DFT results

* KAu2BN2 (I4/mmm): WC calculated VBM–CBM gap 0.00 eV